We ran r2SCAN+D4 on Al2 Ga2 O8 Si1(001) [C2/m] (film 7.5 angstroms in thickness) and found that its electron affinity is 4.61 eV.

We ran DFT-PBEsol on Pb2 S1 Se1(11-20) [P3m1] (film 7.6 angstroms in thickness) and found that its electron affinity is 3.10 eV.

We ran rev-vdW-DF2 on a nanosheet of Sc2 Se2 Te1 [R3m] (2L) (remark: doubtful) and found that its electron affinity is 5.29 eV.

We ran DFT (LDA) on C2 Si1 Zr1(11-20) [R3m] (film 9.9 angstroms in thickness) and found that its electron affinity is 3.17 eV.

When a nanosheet of r-boron nitride [R3m] (2L) is calculated with DFT-HSE06 (remark: doubtful), the electron affinity is 0.84 eV. Measurements on BN (cubic, F-43m) find an electron affinity of -0.3 eV.

We ran DFT-PBE on Ca1 H4 Sr1(100) [Pmn2₁] (film 9.3 angstroms in thickness) and found that its electron affinity is 1.15 eV.

When a (010) film of KO3Cl (about 8 Å thick, with Se for the outermost O) is calculated with DFT (LDA), the electron affinity is 3.65 eV.

When zincblende indium arsenide(110) (film 12.9 angstroms in thickness) is calculated with DFT-PBE, the electron affinity is 4.22 eV. Measurements on the (110) surface of InAs (F-43m) find an electron affinity of 4.9 eV (single crystal, (110) face, photoelectric threshold minus gap).

We ran HSE06@PBE on Al1 Ga1 P2(100) [P-4m2] (film 5.8 angstroms in thickness) and found that its electron affinity is 4.85 eV.

We ran DFT-r2SCAN on Al5 As3 P2(100) [I-4m2] (film 4.0 angstroms in thickness) and found that its electron affinity is 3.53 eV.

When Ba1 Ga1 La1 O4(100) [I4mm] (film 7.9 angstroms in thickness) is calculated with PBE0@PBE, the electron affinity is 1.66 eV.

When a (010)-oriented surface of calcium fluoride (CaF₂) [Pnma] (film 5.3 angstroms in thickness) is calculated with DFT-PBEsol, the electron affinity is 1.54 eV.

We ran DFT-PBE on Ga1 In2 P3(100) [Imm2] (film 8.1 angstroms in thickness) and found that its electron affinity is 3.99 eV.

We ran HSE06@PBE on Ge4 S3 Se5(100) [C2] (film 15.3 angstroms in thickness) and found that its electron affinity is 4.09 eV.

We ran DFT-PBEsol on a sheet of Ge2SiH and found that its electron affinity is 3.68 eV.

We ran revPBE on Si1 Te6 Ti2(010) [C2/m] (film 3.6 angstroms in thickness) and found that its electron affinity is 4.43 eV.

We ran HSE06@PBE on a nanosheet of CdI2-type hafnium disulfide (3L) and found that its electron affinity is 4.84 eV.

When the V_As⁰ defect in a sheet of boron arsenide (BAs) (32-atom supercell) is calculated with PBE0@PBE, the electron affinity is 4.09 eV.

We ran DFT-PBE on Al1 As3 Ga2(100) [Imm2] (film 8.1 angstroms in thickness) and found that its electron affinity is 3.99 eV.

When a nanosheet of Mo1 Te4 W1 [Pmmn] (2L) is calculated with HSE06@PBE, the electron affinity is 3.41 eV.

When Cd1 Hg1 S1 Se1(11-20) [P3m1] (film 6.5 angstroms in thickness) is calculated with DFT-PBEsol, the electron affinity is 4.40 eV.

We ran PBE+D3(BJ) on a (100)-oriented film of C1 Cs1 N1 S1 (approximately 8 Å thick, with Te on the outermost S sites) and found that its electron affinity is 1.49 eV.

When As1 B2 Ga1 N2(010) [Cm] (film 9.1 angstroms in thickness) is calculated with PBE0@PBE (remark: doubtful: the cells may differ in a second way, such as a distortion that only some of them made, so their differences needn't come from the stated change), the electron affinity is 3.13 eV.

We ran PBE+D3(BJ) on a nanosheet of Au1 Cu1 F2 O4 [C2] (1 monolayer) and found that its electron affinity is 5.99 eV.

When the (111) surface of antifluorite Mg2Sn [Fm-3m] (7.9 Å film) is calculated with DFT-PBEsol, the electron affinity is 3.16 eV.

When Al2 As1 P1(11-20) [P3m1] (film 3.9 angstroms in thickness) is calculated with DFT-PBE, the electron affinity is 3.86 eV.

We ran DFT-r2SCAN on the (010) surface of Ta2O5 [Cmmm] (19.5 Å film) and found that its electron affinity is 4.54 eV. In experiments on Ta2O5 (phase not stated), the electron affinity is 3.2 eV.

We ran DFT-HSE06 on a (010)-oriented film of Cd1 Hg2 Te3 (approximately 14 Å thick, {110} in cubic notation, with sulfur replacing the outermost tellurium) and found that its electron affinity is 4.88 eV.

We ran DFT-PBEsol on B1 In1 P1 Sb1(11-20) [P3m1] (film 5.8 angstroms in thickness) and found that its electron affinity is 4.70 eV.

When a nanosheet of O4 Sn3 Zn1 [Pmm2] (2L) is calculated with HSEsol (remark: doubtful), the electron affinity is 3.50 eV.

When Al2 As2 Ga1 P1(11-20) [P3m1] (film 5.9 angstroms in thickness) is calculated with HSE06@PBE, the electron affinity is 4.82 eV.

We ran DFT-HSE06 on K1 O2 Sb1(001) [C2/c] (film 11.5 angstroms in thickness) and found that its electron affinity is 2.29 eV.